PBEsol+DMFT predicts that Zr₂RhZn (space group Fm-3m, no. 225) has a largest paramagnetic-state d-shell local moment at long times of 0.109 μ_B, a max. instantaneous d moment of 1.248 μ_B and a quasiparticle mass renormalization of 1.044. PBEsol+DMFT predicts that Nb6WAl (space group Pm-3) has a largest paramagnetic-state d-shell local moment at long times of 0.104 μ_B, a max. instantaneous d moment of 1.736 μ_B and a quasiparticle mass renormalization of 1.095.